Simulation summary

NbW (Cmmm, no. 65), (101) face | r²SCAN | WF: 3.91 eV
ScSi3 (Cmcm, no. 63), (150) face | r²SCAN | WF: 4.26 eV